r2SCAN gives the Zn15Y2Li2(0001) surface [R-3m] (remark: on the YZn3 side of (0001), next to Y and Zn) an E_a(N2* dissociation, r2SCAN) of 1.21 eV, an energy barrier for dissociating gaseous N2 on the surface (r²SCAN) of 0.76 eV and a r2SCAN transition-state energy for N2 dissociation of 0.759 eV.